PBEsol gives TiNbO4 [Pmn21] (-1.2% biaxial strain in the (100) plane) a density of states within about 0.4 eV of the Fermi level of 0.449 states/eV per atom, an energy relative to the unstrained cell of 4.289 meV/atom and a mean in-plane stress, positive in tension of -4.792 GPa.

PBE gives Al₃C₄Ti₂ [P6₃/mmc] (biaxially strained by -0.5% in the (112̄0) plane) a density of states within about 0.4 eV of the Fermi level of 0.164 states/eV per atom, an energy relative to the unstrained cell of 0.692 meV/atom and a mean in-plane stress, positive in tension of -1.971 GPa.

r²SCAN+SOC gives CMo₄N₃Zr₈ [P3̄m1] (at p = 8 GPa) a density of states within about 0.4 eV of the Fermi level of 0.858 states/eV per atom.

optB88-vdW predicts that Ge₂PbSi [Ima2] (chemically ordered, C2) has a density of states within about 0.4 eV of the Fermi level of 0.153 states/eV per atom.

LAK predicts that CdSe₆SiW₆ [P6̄] has a density of states within about 0.4 eV of the Fermi level of 0.305 states/eV per atom.

PBE predicts that Pt₂S₂SeTe [Cm] (-2% strain applied along the [010] axis) has a density of states within about 0.4 eV of the Fermi level of 0.251 states/eV per atom.

vdW-DF gives CaO₈Zr₄ [R3̄m] a density of states within about 0.4 eV of the Fermi level of 0.324 states/eV per atom.

PBE gives N₃NbTa₂ [Imm2] (-1.5% strain applied along the [010] axis) a density of states within about 0.4 eV of the Fermi level of 0.087 states/eV per atom.

r2SCAN gives Mo₂NbSe₈W [Imm2] a density of states within about 0.4 eV of the Fermi level of 0.244 states/eV per atom.

LDA predicts that MnB2 [P6/mmm] (+3% biaxial strain in the (0001) plane, other dimensions held) has a density of states within about 0.4 eV of the Fermi level of 0.216 states/eV per atom and a largest spin moment on one atom of 2.595 μB. As measured, unstrained MnB2 (P6/mmm) has an ordered moment of 2.6 μB (for Mn, 77 K).

PBE predicts that HfO₈Ta₃ [Immm] (at p = 3 GPa) has a density of states within about 0.4 eV of the Fermi level of 0.422 states/eV per atom.

PBE predicts that Co₄F₃Li₃O₄ [I4/mmm] has a density of states within about 0.4 eV of the Fermi level of 0.700 states/eV per atom, a spin polarisation near the Fermi level of -77.61 % and a largest spin moment on one atom of 2.562 μB.

r2SCAN predicts that Ag₃Ba₂O₇Sc [Pmmm] (at p = 8 GPa) has a density of states within about 0.4 eV of the Fermi level of 0.139 states/eV per atom.

PBEsol predicts that HfN₆Zr₅ [C2/m] (biaxially strained by +0.75% in the (010) plane) has a density of states within about 0.4 eV of the Fermi level of 0.310 states/eV per atom, an energy relative to the unstrained cell of 2.013 meV/atom and a mean in-plane stress, positive in tension of 3.862 GPa.

r2SCAN predicts that B₂Co₃Pd [Fmm2] (ferromagnetic configuration) has a density of states within about 0.4 eV of the Fermi level of 0.653 states/eV per atom, a spin polarisation near the Fermi level of -61.87 % and a largest spin moment on one atom of 1.493 μB.

PBEsol predicts that CoNi3Si8 [Cmmm] (+1% biaxial strain in the (001) plane) has a density of states within about 0.4 eV of the Fermi level of 0.207 states/eV per atom, an energy relative to the unstrained cell of 2.494 meV/atom and a mean in-plane stress, positive in tension of 3.102 GPa.